{"compound": "C₈H₈Ag₂N₄O₅S", "space_group": "P-1", "method": "r²SCAN+rVV10", "electrons per atom (filled shells, Ag 4d)": 9.8, "band centre from the valence band top (filled shells, Ag 4d) [eV]": -1.80, "electrons per atom (filled shells, C 2p)": 2.6, "band centre from the valence band top (filled shells, C 2p) [eV]": -6.00, "electrons per atom (filled shells, O 2p)": 5.0, "band centre from the valence band top (filled shells, O 2p) [eV]": -3.52}
{"compound": "strontium palladium gallium silicide (SrPdGaSi₂)", "space_group": "I-4m2", "method": "r²SCAN", "resistivity times mean free path along worst axis [×10⁻¹⁶ Ω m²]": 26.3}